DFT results

FeMo3S4 (space group P-1, No. 2) was studied in r2SCAN, where its 45 component of the elastic stiffness tensor in Voigt notation equals 0.8 GPa, its 46 component of the elastic stiffness tensor in Voigt notation equals 9.3 GPa and its 56 component of the elastic stiffness tensor in Voigt notation equals 16.5 GPa. Within r2SCAN+U, Ho2CuB4O10 (space group P21/c, No. 14) is found to have an occupation n_5d per Ho atom of 1.2, a centroid of the occupied Ho 5d PDOS (E_VBM = 0) of -3.39 eV, an occupation n_3d per Cu atom of 9.2, a centroid of the occupied Cu 3d PDOS (E_VBM = 0) of -3.44 eV, an occupation n_2p per B atom of 1.0 and a centroid of the occupied B 2p PDOS (E_VBM = 0) of -5.77 eV. Within r2SCAN, TiPtP (space group P-62m, No. 189) is found to have a total magnetic moment per atom of 0.06 μ_B/atom. Cs5AuO2(CO3) (space group Pmm2, No. 25) was studied in r2SCAN+rVV10, where its nearest-neighbour bond length d(C–O) equals 1.30 Å, its nearest-neighbour bond length d(Au–O) equals 2.00 Å and its nearest-neighbour bond length d(Cs–O) equals 2.86 Å.